DFT-r2SCAN run on Ta5GaSn2 [I4/mcm] finished: net magnetic moment = 0.0 μB per atom
DFT-r2SCAN run on HgPdPt2S4 [P42/mmc] finished: net magnetic moment = 0.0 μB per atom
r2SCAN+rVV10 run on KLaCd2Te2S2 [R-3m] finished: net magnetic moment = 0.0 μB per atom
DFT-PBEsol run on Zr5BSb3 [P63/mcm] finished: net magnetic moment = 0.0 μB per atom
DFT-r2SCAN run on damiaoite (PtIn2) finished: net magnetic moment = 0.0 μB per atom
revTPSS run on Zr2Fe3Al [R-3m] finished: net magnetic moment = 0.6 μB per atom
DFT-r2SCAN run on CoMn2N3 [P-3m1] (remark: the magnetic order is undecided) finished: net magnetic moment = 0.0 μB per atom
DFT-HSE06 run on CuMg14AlO16 [Pmmm] finished: net magnetic moment = 0.0 μB per atom